Simulation summary

- KLiAgSbS4(10-14) surface [#144]: r2SCAN+rVV10 surface energy σ 0.4 J m-2
- Ta3SnB(010) surface [#63]: r2SCAN meta-GGA surface energy σ 0.3 J m-2
- TaNbCu2Al2 [Amm2], (013) surface: r2SCAN meta-GGA surface energy σ 2.3 J m-2
- Ba2SrIn2O6 [C2/c], (11-1) surface: r2SCAN meta-GGA (remark: may be polar) surface energy σ 1.0 J m-2
- Cu3O2(BO3) [#14], (10-1) surface: r2SCAN+U+rVV10 surface energy σ 1.0 J m-2
- TaNb2N3 [P-6m2], (10-12) surface: r2SCAN meta-GGA surface energy σ 3.1 J m-2
- SrPd2As2 [I4/mmm], (103) surface: r2SCAN meta-GGA surface energy σ 0.6 J m-2
- Y3Ge4 [Cmcm], (010) surface: r2SCAN+rVV10 surface energy σ 1.1 J m-2
- LaPaNi2Si2(10-12) surface [#164], ISPIN = 1: r2SCAN meta-GGA surface energy σ 1.4 J m-2
- MgCu3(111) surface [#221]: r2SCAN meta-GGA surface energy σ 1.2 J m-2
- CuCoO2 delafossite(01-12) surface, ISPIN = 1: r2SCAN meta-GGA surface energy σ 1.3 J m-2
- pure-silica chabazite (SiO2), (10-14) surface: r2SCAN+rVV10 (remark: may be polar) surface energy σ 1.2 J m-2 [measured: SiO2 (amorphous): mean surface energy 0.259 J/m² (296 K, surface in air, HF solution calorimetry)]
- Sc2Hf8Sn2N9(001) surface [#123]: r2SCAN meta-GGA surface energy σ 1.0 J m-2
- CuReO4(111) surface [#227]: r2SCAN+U+rVV10 surface energy σ 0.3 J m-2
- K2SbOF5(20-1) surface [#11]: r2SCAN meta-GGA surface energy σ 0.2 J m-2
- K6Bi2O(201) surface [#12]: r2SCAN+rVV10 surface energy σ 0.4 J m-2